DFT results

At the r2SCAN meta-GGA level, WMo2N3 in P63/mcm shows an average volume per atom of 10.0 Å³ per atom. According to r2SCAN+rVV10, IrSbTe₄ in P2₁/m has a magnetization M of 0.00 Bohr magnetons per atom. At the r2SCAN+rVV10 level, Bi₄C₃Sc in P3m1 shows an E_form of -0.07 eV atom⁻¹. According to r2SCAN meta-GGA, Gd₂MgO₄ in P6₃/mmc has a theoretical E_gap of 4.43 eV. At the r2SCAN+rVV10 level, O₇RuY₂ in P4/mbm shows a magnetization M of 0.00 Bohr magnetons per atom. At the r2SCAN meta-GGA level, Cr₂Cu₅Ga₃ in C2/m shows a volumetric mass density of 8.23 g/cm^3, a formation energy ΔEcp relative to the most competing phases of 42 meV/atom, an E_coh of 3.56 eV atom⁻¹ and a Fermi-level density of states of 0.29 per eV per atom. According to r2SCAN+rVV10, As₂Mn₅Pt in I4/mcm has a magnetization M of 0.00 Bohr magnetons per atom. At the r2SCAN meta-GGA level, Ca₃Ir₂Ni₂O₁₂Sr in Pnn2 shows an average volume per atom of 11.5 Å³ per atom. According to r2SCAN meta-GGA, AgCaCl₄Cu in Pnma has an average volume per atom of 24.0 Å³ per atom. At the r2SCAN meta-GGA level, the (100) surface plane of N₈Ti₇W in Fm3̄m shows a surface energy per unit area of 1.44 J m-2. According to r2SCAN+rVV10, AuS₂Ti in R3̄m has a magnetization M of 0.00 Bohr magnetons per atom. According to r2SCAN meta-GGA, CoNa₂Sn₅ in C2 has a magnetization M of 0.00 Bohr magnetons per atom.